Simulation summary

Compound; Symmetry; System; Functional; Calculated minimum vertical gap of the isolated monolayer minus its band gap [eV]; IP of the freestanding monolayer [eV]; Vacuum level difference across the freestanding monolayer [eV]; Calculated E_g(monolayer) − E_g(bulk) [eV]; net magnetic moment per unit area of a freestanding monolayer [μB per nm²]
germanium disulphide; P42/nmc, tetragonal; -; rev-vdW-DF2; 0.24; 5.78; 0.00; 0.41; 0
CsRbO; C2/m, monoclinic; orbitals: Cs O Rb; r2SCAN+rVV10; 0.01; 1.61; 0.00; -0.67; 0
Li2SiH4Cl2; P3, trigonal; -; r2SCAN+rVV10; 0.01; 7.61; 0.47; 0.30; 0
Pb2TeBr2; R-3m; -; rev-vdW-DF2; 0.00; 6.54; 0.00; 0.21; 0